DFT results

* glassy InGaZnO<sub>4</sub>, O atom (bonded to 2 In, 1 Ga and 1 Zn; to 1 In, 1 Ga and 1 Zn without the defect; 2.84 Å from the defect) at interstitial H (charge -1; as H on metal; nearest metals Ga at 1.6 Å, Zn at 2.9 Å, Ga at 3.2 Å, In at 3.2 Å and Ga at 3.3 Å): r2SCAN (remark: not checked against measurements; a learned potential made the glass; usually not the lowest form at this charge; without the cell's charged background, about 0.2 eV higher per unit of positive charge; with the core hole its sign may differ) initial-state ΔBE(O 1s) vs. the O mean in the defect-free film -0.35 eV, initial-state O 1s core-level shift (CLS) from the same atom's binding energy in the pristine structure -0.20 eV